crystal  space group  system  method  minimum Cd–Cd separation [Å]
Na8CdSb3  Cm  middle pair  PBEsol  5.153